Calculated properties

DFT (PBEsol) gives TiV4 (Fmmm) a N(E) within ~0.2 eV of E<sub>F</sub> of 1.727 states/eV per atom.
r²SCAN+rVV10 gives rhombohedral Ta<sub>2</sub>Mg<sub>2</sub>SrO<sub>8</sub> (R3m, #160) (remark: doubtful: it includes the strain energy of another functional's geometry) a ΔH<sub>f</sub> of -2.91 eV per atom.
evGW@r²SCAN predicts that rhombohedral Al<sub>4</sub>Si<sub>3</sub>GeO<sub>14</sub> (R-3m, #166) has a computed bandgap energy of 5.89 eV.
HSE12s gives RuPtCuAl6 (P4mm) a N(E) within ~0.2 eV of E<sub>F</sub> of 0.297 states/eV per atom.
hybrid DFT (HSE06) predicts that orthorhombic Ag<sub>2</sub>SiO<sub>3</sub> (P2<sub>1</sub>2<sub>1</sub>2<sub>1</sub>, #19) (+1.5% biaxial strain in the (001) plane) has a computed direct gap E<sub>g</sub>,dir of 2.089 eV.
DFT (PBEsol) gives monoclinic Mn<sub>2</sub>CaCs<sub>2</sub>Te<sub>4</sub> (C2/m, #12) (+2.4% biaxial strain in the (010) plane, other dimensions held) (remark: doubtful) a m<sub>h</sub>* (harmonic average over directions) of 0.543 m_e.
DFT (r2SCAN) gives monoclinic Sc<sub>2</sub>Sb<sub>2</sub>Se<sub>3</sub>Te<sub>3</sub> (Pm, #6) (remark: doubtful: the cells may differ in a second way, such as a distortion that only some of them made, so their differences needn't come from the stated change) a ΔH<sub>f</sub> of -0.49 eV per atom.
DFT (LDA) gives trigonal Zr<sub>5</sub>Se<sub>6</sub>Te<sub>4</sub> (P-3m1, #164) (+0.5% biaxial strain in the (0001) plane) a computed bandgap energy of 0.00 eV.